surface-hydroxylated m-ZrO<sub>2</sub>(-111) (4.5 OH_br/nm²), N atom (in C10H31N5Ta; bonded to 2 C and Ta; one of 4 alike) of reacted Ta(NMe2)5 (turned into C10H31N5Ta (with H from the slab, on O)), adsorption density 0.75 nm⁻²
functional: r²SCAN ΔSCF on r²SCAN+rVV10 geometries
remark: its lab check passed, but had no case like this; other products may be lower
N 1s BE (vs. E<sub>vac</sub> of the adsorbate-free surface, one-point calibration to experiment): 402.53 eV

amorphous Ga-Zn oxide (Ga:Zn = 1:1), Ga atom (neighbours O at 1.84, 1.89 and 1.90 Å; H at 1.55 Å; nearest metal Ga at 2.90 Å; 1.55 Å from the defect) at an O vacancy holding one H (charge +1; as H on metal; the missing O was bonded to 3 Ga; nearest metals Ga at 1.9 Å, Ga at 2.4 Å, Ga at 2.8 Å, Zn at 2.9 Å and Zn at 3.4 Å)
functional: HSE06 on r²SCAN geometries
remark: such values missed their lab check; a learned potential made the glass
C_Q(⁷¹Ga): -27.2 MHz
electric-field-gradient (EFG) asymmetry η: 0.59

rearranged fluorinated wurtzite ZnO(10-10) with surface F, after HF adsorption to a coverage of 3.0 nm⁻², reaction HF(g) → HF(surface, split or whole), cell area 1.34 nm²
functional: r²SCAN+rVV10
remark: not checked against measurements; a rebuilt layer, which a real surface needn't reach
ΔE<sub>r</sub> averaged over coverage from 0 to this value: -1.04 eV

WCl<sub>5</sub> adsorbed on a freestanding MoS<sub>2</sub> monolayer with one S vacancy per 16 top-layer S sites, coverage 0.72 per nm², reacted: split into WCl4 (unbound) and Cl (on Mo), 1 W-Cl bond opened
functional: rev-vdW-DF2//r²SCAN+rVV10
remark: not checked against measurements; other products may be lower
ΔE<sub>ads</sub>, reactive, from the gas phase (exothermic < 0): -0.40 eV

bare Rh(111), N atom (in C2H5N; bonded to 2 C, and to 2 Rh of the surface) of the adsorbed product of the step NMe2* → MeN=CH2* + H* (earlier: NMe2 is adsorbed alone), coverage 1.01 per nm²
functional: RPBE ΔSCF on r²SCAN+rVV10 geometries
remark: its lab check passed, but had no case like this; the product may have lower forms
BE(N 1s) relative to the Fermi edge with single-line experimental calibration: 398.33 eV

ZrSi<sub>2</sub> (Cmcm), Re at the Zr position
functional: DFT-r2SCAN
remark: not checked against measurements
Re impurity formation energy, referenced to bulk Re and bulk Zr: 3.43 eV

alpha-quartz SiO2 (P3221), interstitial B, net spin 0 μB at charge +1 and 1 μB at charge 0, in a metastable form at charge +1
functional: DD-r²SCAN
remark: one charge is never the lowest (negative U); such values missed their lab check
lattice relaxation energy in charge state +1, starting from the relaxed structure of charge state 0: 1.60 eV
Huang–Rhys factor S for relaxation in charge state +1 from the geometry of charge state 0: 48
effective mode energy in charge state +1, one-dimensional +1/0 configuration coordinate: 28 meV
lattice relaxation energy in charge state 0, starting from the relaxed structure of charge state +1: 1.75 eV
Huang–Rhys factor S for relaxation in charge state 0 from the geometry of charge state +1: 47
effective mode energy in charge state 0, one-dimensional +1/0 configuration coordinate: 32 meV

rearranged form of amorphous HfO2 with F, then modified (O replaced by 2 F: 3.3 per nm²), recoil ejection of HfF5 from the surface, 15.99 eV recoil along the outward surface normal applied to HfF<sub>5</sub> as a unit, bridging ligands included, 1 Hf-O, 1 Hf-F and 4 F-Hf surface bonds, Hf 2.21 Å beneath the topmost atom, 1.19 nm² supercell, T = 0 K, single MD trajectory
functional: r²SCAN molecular dynamics
remark: may be off, as the trajectory didn't conserve energy well; a learned potential made the glass
potential energy gain after 15.97 fs: 1.89 eV
potential energy gain after 32.35 fs: 3.52 eV
potential energy gain after 53.14 fs: 4.22 eV
potential energy gain after 72.81 fs: 5.82 eV
potential energy gain after 93.38 fs: 7.63 eV
potential energy gain after 117.95 fs: 7.01 eV

4H-SiC, Er at the Si position, +1 charge state with 2 unpaired electrons, at the Si k site of the 4H polytype, orientationally averaged, excluding scattering by free carriers
functional: PBEsol (partly with r²SCAN force constants) + T-matrix and Boltzmann transport
remark: the same calculation in r2SCAN missed its lab check on dopants that give free carriers; the defect's scattering is probably a little low; leaves out scattering by the defect's spin or reorientation; rough, as its electronic state depends on the k-points; sensitive to a small gap between the defect's levels
lattice thermal conductivity κ<sub>L</sub> (300 K, 1e17 defects/cm³): 420 W/mK
κ<sub>ph</sub> (T = 300 K, n<sub>def</sub> = 1 × 10¹⁸ cm⁻³): 392 W/mK
phonon thermal conductivity at 300 K and a defect density of 1 × 10¹⁹ cm⁻³: 291 W/mK
κ<sub>latt</sub>(300 K) at a defect concentration of 1×10²⁰ cm⁻³: 117 W/mK

clean α-Al<sub>2</sub>O<sub>3</sub>(0001), S atom (bonded to O and Al of the surface) of adsorbed atomic S, adsorption density 0.73 nm⁻²
functional: HSE06 ΔSCF on r²SCAN+rVV10 geometries
remark: not checked against measurements; less sure, as electrons probably drifted into a level that the hole pulls down
XPS chemical shift of S 2p3/2 vs. S bonded to 2 H in H<sub>2</sub>S(g): -2.33 eV

gaseous Ni(NH2)2, name: diamidonickel
functional: binary-encounter-Bethe (BEB) theory on G0W0 levels//ωB97X-D3(BJ)
remark: not checked against measurements
Maxwellian EII rate coefficient at kT_e = 2 eV: 3.9e-16 m³/s
Maxwellian EII rate coefficient at kT_e = 3 eV: 2.7e-15 m³/s
Maxwellian EII rate coefficient at kT_e = 5 eV: 1.5e-14 m³/s
Maxwellian EII rate coefficient at kT_e = 10 eV: 6.9e-14 m³/s

GaSb, Ba at the Ga position
functional: r²SCAN+rVV10 with HSE06 band edges
remark: an unsure finite-size correction; not converged with the cell's size; a charge may not be stable; this method missed its lab check on levels
0–0 transition energy for electron capture starting from charge state 0: 0.50 eV

lone vanadium adatom on otherwise adsorbate-free β-Mo<sub>2</sub>N(001)
functional: transition-state theory on RPBE with rev-vdW-DF2's prefactor
remark: the same calculation in r2SCAN+rVV10 missed its lab check on barriers
rate constant k<sub>hop</sub>(25 °C) per path, easiest direction: 760 s⁻¹
rate constant k<sub>hop</sub>(100 °C) per path, easiest direction: 68000 s⁻¹
rate constant k<sub>hop</sub>(250 °C) per path, easiest direction: 1.1e+07 s⁻¹
rate constant k<sub>hop</sub>(400 °C) per path, easiest direction: 2e+08 s⁻¹

protolytic elimination of HN(CH<sub>3</sub>)<sub>2</sub> from SiH<sub>3</sub>N(CH<sub>3</sub>)<sub>2</sub> + CH<sub>3</sub>C(O)OH to form SiH<sub>3</sub>OC(CH<sub>3</sub>)(O) in the gas phase
functional: CCSD(T)//ωB97X-D3(BJ)
enthalpy of reaction at 298 K: -35.5 kJ mol⁻¹

GaAs, O-Si pair (O<sub>As</sub>–Si<sub>Ga</sub>), charge +1, spin 1/2, about C1 symmetry, nucleus: Ga with 3 As at 2.40 to 2.42 Å, 4.14 Å from the atom with the most spin
functional: DFT-HSE06
remark: this charge is never the stable one; the isotropic part lacks core polarization
isotropic hyperfine parameter a(⁶⁹Ga): 38.0 MHz
anisotropic part (A∥ − a<sub>iso</sub>)/2 of the ⁶⁹Ga hyperfine interaction: 15.0 MHz

c-In<sub>2</sub>O<sub>3</sub>, Ag at the In position, 6-fold O-coordinated In site, mean distance 2.18 Å, total magnetic moment 1 μB for q = +1 and 0 μB for q = 0, metastable configuration for q = 0
functional: DFT-HSE06
remark: a lower electronic state was found; such energies were too low in their lab check
vertical transition energy for radiative electron capture, initial charge state +1: 0.61 eV
vertical electron photoionization energy of the defect in charge state 0: 2.33 eV

NiAl (Pm-3m), under [210] uniaxial tensile stress
functional: DFT-r2SCAN
remark: past the first instability in r2SCAN
stored elastic energy at 30% elongation: 249.0 meV per atom
stored elastic energy at 32.5% elongation: 285.7 meV per atom
stored elastic energy at 35% elongation: 323.8 meV per atom
stored elastic energy at 37.5% elongation: 362.5 meV per atom
stored elastic energy at 40% elongation: 401.3 meV per atom
stored elastic energy at 42.5% elongation: 439.8 meV per atom

H diffusion along the coincidence interface of Mo(110) with TiN(001), near-coincidence 12:10 cell, rotated through 26.2°, TiN layer under -1.9% and -4.1% in-plane strain
functional: RPBE
remark: the same calculation in r2SCAN missed its lab check; an idealized interface
E<sub>m</sub> of interstitial H along [-111]: 0.51 eV
E<sub>m</sub> of interstitial H along [1-12]: 0.51 eV

Mo in place of one Al atom in the top plane of the Al/Ru-terminated RuAl(110) surface
functional: rev-vdW-DF2
h_Mo above the clean-surface top atomic plane: -0.05 Å
off-centre displacement of the molybdenum atom: 0.05 Å
Mo–Ru nearest-neighbour distance: 2.53 Å
Mo–Al nearest-neighbour distance: 2.98 Å
Mo Bader charge: 0.60 e
greatest distance moved by a host atom: 0.10 Å

reaction Co(acac)2(g) + 4 SiH3Cl(g) → CoSi2(s) + 3/2 CH3CCC(CH3)O(g) + 2 SiCl2(g) + 5/2 CO(g) + 17/2 H2(g), acac: acetylacetonate
functional: RPBE//rev-vdW-DF2
remark: this method missed its lab check, putting depositions too far uphill
E<sub>elec</sub>(products) − E<sub>elec</sub>(reactants): 6.88 eV
free energy change of the reaction at 200 °C, 1 bar of each gas: -0.53 eV
free energy change of the reaction at 300 °C, 1 bar of each gas: -1.85 eV
free energy change of the reaction at 400 °C, 1 bar of each gas: -3.18 eV

β-phase Si<sub>3</sub>N<sub>4</sub> (0001) surface functionalized with NH<sub>2</sub> at 6.0 groups/nm² and NH at 6.0 groups/nm², etch step (*N)2(*NH)SiF + HF(g) + H2O(g) → (*N)2SiF2···*NH2 + H2O(g) (HF adding across the Si-N back bond (to *NH), with H2O as the proton's relay; biaxially strained by -2%), in-plane cell area of 1.44 nm²
functional: HSE06-D3(BJ)//r²SCAN+rVV10 with a ωB97M-V cluster correction
remark: not checked against measurements; other bonds change too
ΣE(isolated products) − ΣE(isolated reactants): 0.32 eV
reaction energy from separated reactants to adsorbed products: -0.10 eV
desorption energy E<sub>des</sub> of the volatile product: 0.42 eV

near-interface V_O–H defect in the o-Hf<sub>0.5</sub>Zr<sub>0.5</sub>O<sub>2</sub>(100)/a-SiO<sub>2</sub> stack, at a depth of 1.8 Å in orthorhombic Hf<sub>0.5</sub>Zr<sub>0.5</sub>O<sub>2</sub>, measured from interface 2
functional: DFT-HSE06
remark: one site in one model; the passivant doesn't stay bonded at the defect; its depth differs with its charge; this method missed its lab check
isotropic part of the 91Zr hyperfine tensor at the atom with the largest spin, charge state +2: -91.9 MHz

a Si dangling bond (backed by three O) near the interface of SiO2 on Si0.75Ge0.25(001) strained to Si, 3.6 Å into the amorphous SiO2 from interface 2, total charge 0, reaction: Si-H + H2S → Si-SH + H2
functional: HISS
remark: one path at one site in one model; not checked against measurements
energy barrier from the initial state to the transition state: 2.03 eV

MoC (P-6m2), Mn migration by the vacancy mechanism, on Mo's site, paired with a vacancy of Mo, rich limits set by the pure elements or spontaneous vacancies, ignoring other compounds
functional: DFT-r2SCAN
remark: this method missed its lab check; diffusion in real samples may be far faster
activation energy of diffusion with equilibrium vacancies, Mo-rich: 8.66 eV
activation energy of diffusion with equilibrium vacancies, C-rich: 8.23 eV

Si diffusion along the Σ17 (530)[001] symmetric tilt grain boundary in bcc Mo
functional: DFT-r2SCAN
remark: this method missed its lab check
energy difference between substitutional Si and the most stable state of Si there: 0.00 eV
excess energy of the Si_Mo–V_Mo defect complex over the most favorable Si state there: 1.01 eV
ΔE<sub>int</sub> for Si (interstitial or interstitialcy, relative to the most stable Si state there): 0.21 eV

BN, recoil event initiated on the nitrogen sublattice, hexagonal BN structure, atom with 3 B neighbours, 192 atoms at 0 K, lattice from r2SCAN+rVV10, recoil direction [1 -0.55 -0.45 -0.43] (45° from a bond), passing 0.6 Å from the N atom 5.0 Å along the path
functional: r²SCAN molecular dynamics
remark: not checked against measurements; from the kinematics of one head-on collision with a free atom
kinematic threshold energy E<sub>th</sub> of incident H ions for any lasting lattice damage: 94.6 eV
kinematic threshold energy E<sub>th</sub> of incident He ions for any lasting lattice damage: 34.3 eV
kinematic threshold energy E<sub>th</sub> of incident B ions for any lasting lattice damage: 24.1 eV
kinematic threshold energy E<sub>th</sub> of incident F ions for any lasting lattice damage: 24.3 eV
kinematic threshold energy E<sub>th</sub> of incident Ar ions for any lasting lattice damage: 30.8 eV
kinematic threshold energy E<sub>th</sub> of incident As ions for any lasting lattice damage: 44.6 eV

amorphous In-Ga-Zn oxide (In:Ga:Zn = 2:3:1), O atom (bonded to 2 Ga and 1 Zn at 1.83 to 2.05 Å), defect-free, quenched sample 8
functional: r²SCAN with semicore states
remark: such values missed their lab check; a learned potential made the glass
C_Q(¹⁷O): 4.25 MHz

Cu<sub>2</sub>Al<sub>3</sub> (P-3m1), freestanding 0.2-nm-thick (11-20)-oriented thin film, 1-atomic-layer slab, [1-100] transport direction, 300 K
functional: DFT-r2SCAN
remark: not checked against measurements
ballistic conductance per unit width for a Fermi level shift of -0.2 eV: 2.91 G₀/nm
ballistic conductance per unit width for a Fermi level shift of -0.1 eV: 2.71 G₀/nm
ballistic conductance per unit width for a Fermi level shift of +0.1 eV: 2.18 G₀/nm
ballistic conductance per unit width for a Fermi level shift of +0.2 eV: 1.81 G₀/nm

shorted metal-insulator-metal capacitor with CoAl(110) electrodes and a wurtzite ZnO(0001) dielectric, 8 cation planes thick, CsCl-type CoAl strained to fit the film, single domain
functional: PBEsol on r²SCAN+rVV10 geometries
remark: not checked against measurements; an interface reacted; carriers spilled into the film in r2SCAN+rVV10, so barriers and fields reflect a pinned band edge, not the interface
out-of-plane E-field in the film (negative if depolarizing): 5.4 MV/cm

excess oxygen atom in a-Ti<sub>38</sub>B<sub>25</sub>N<sub>37</sub>, one cell, most stable site, distances to neighboring Ti atoms 1.93, 2.04 and 2.08 Å, without ZPE correction
functional: RPBE on rescaled r²SCAN geometries
remark: not checked against measurements; a most stable site has a host atom moved to another place, and a lower one may have been missed; a learned potential made the glass
solution energy E<sub>s</sub> per dissolved atom at the energetically preferred site, from O<sub>2</sub> gas (spin S = 1): -4.17 eV

V_O near the orthorhombic Hf<sub>0.5</sub>Zr<sub>0.5</sub>O<sub>2</sub>(100)/amorphous Al<sub>2</sub>O<sub>3</sub> interface, at a depth of 5.1 Å in amorphous Al<sub>2</sub>O<sub>3</sub> from interface 2, 3-fold coordinated by Al
functional: DFT-HSE06
remark: one site in one model
M<sub>tot</sub> (spin) for charge state 0: 0.00 μB
shortest Al-Al distance across the vacancy in charge state 0: 2.79 Å

gaseous NiCl2(tmeda), name: dichloro(tetramethylethylenediamine)nickel
functional: ωB97M-V//ωB97X-D3(BJ)
contribution of nickel 3d atomic orbitals to the molecular orbital that loses an electron on vertical ionization: 60 %
contribution of chlorine 3p atomic orbitals to the molecular orbital that loses an electron on vertical ionization: 38 %
RMS radius of the orbital vacated by vertical ionization: 1.6 Å